compound & system & theory & remark & result \\
\hline
Cd + Ta system (two neutral atoms in free space) & lowest state found, referenced to the free atoms & scalar-relativistic PBE0 & not checked against measurements; lacks spin-orbit coupling, which matters here & interatomic potential at 1.8 Å 9.670 eV; interatomic potential at 2 Å 4.288 eV; interatomic potential at 2.2 Å 1.702 eV; interatomic potential at 2.4 Å 0.504 eV; interatomic potential at 2.6 Å -0.040 eV; interatomic potential at 2.8 Å -0.262 eV \\
an isolated pair of neutral Fe and La atoms & lowest electronic state found, relative to the separate atoms & scalar-relativistic PBE0 & not checked against measurements & interatomic potential at 0.3 Å 8938.8 eV; interatomic potential at 0.35 Å 5998.8 eV; interatomic potential at 0.4 Å 4198.2 eV; interatomic potential at 0.45 Å 2968.9 eV; interatomic potential at 0.5 Å 2111.7 eV; interatomic potential at 0.6 Å 1138.9 eV \\
Fe + Os system (two neutral atoms in free space) & lowest state found, referenced to the free atoms & scalar-relativistic ωB97M-V & not checked against measurements & interatomic potential at 0.3 Å 10788.5 eV; interatomic potential at 0.35 Å 7139.9 eV; interatomic potential at 0.4 Å 4824.9 eV; interatomic potential at 0.45 Å 3365.8 eV; interatomic potential at 0.5 Å 2414.5 eV; interatomic potential at 0.6 Å 1301.9 eV \\
an isolated pair of neutral Cr and Mo atoms & lowest electronic state found, relative to the separate atoms & scalar-relativistic Hartree-Fock & not checked against measurements & interatomic potential at 1.2 Å 39.41 eV; interatomic potential at 1.3 Å 25.60 eV; interatomic potential at 1.4 Å 17.11 eV; interatomic potential at 1.5 Å 11.89 eV; interatomic potential at 1.6 Å 8.537 eV; interatomic potential at 1.8 Å 4.614 eV \\
an isolated pair of neutral Co and Hf atoms & lowest electronic state found, relative to the separate atoms & scalar-relativistic PBE0 & not checked against measurements; lacks spin-orbit coupling, which matters here & interatomic potential at 1 Å 122.2 eV; interatomic potential at 1.1 Å 71.01 eV; interatomic potential at 1.2 Å 40.56 eV; interatomic potential at 1.3 Å 22.31 eV; interatomic potential at 1.4 Å 11.47 eV; interatomic potential at 1.5 Å 5.219 eV \\
Zn + Lu system (two neutral atoms in free space) & lowest state found, referenced to the free atoms & scalar-relativistic ωB97M-V & not checked against measurements & interatomic potential at 0.35 Å 7567.7 eV; interatomic potential at 0.4 Å 5083.7 eV; interatomic potential at 0.45 Å 3540.7 eV; interatomic potential at 0.5 Å 2535.5 eV; interatomic potential at 0.6 Å 1360.4 eV; interatomic potential at 0.7 Å 741.2 eV \\
B + Mn system (two neutral atoms in free space) & lowest state found, referenced to the free atoms & scalar-relativistic LDA & not checked against measurements & interatomic potential at 0.35 Å 744.4 eV; interatomic potential at 0.4 Å 531.0 eV; interatomic potential at 0.45 Å 390.0 eV; interatomic potential at 0.5 Å 290.2 eV; interatomic potential at 0.6 Å 159.8 eV; interatomic potential at 0.7 Å 87.19 eV \\
B + Mg system (two neutral atoms in free space) & lowest state found, referenced to the free atoms & scalar-relativistic LDA & not checked against measurements & interatomic potential at 0.07 Å 7901.0 eV; interatomic potential at 0.1 Å 4719.5 eV; interatomic potential at 0.125 Å 3317.8 eV; interatomic potential at 0.15 Å 2441.4 eV; interatomic potential at 0.2 Å 1464.1 eV; interatomic potential at 0.25 Å 976.0 eV \\